r2SCAN predicts that La$_3$InO$_6$ [Cmc2$_1$, No. 36] has an average volume per atom of 16.5 Å^3/atom.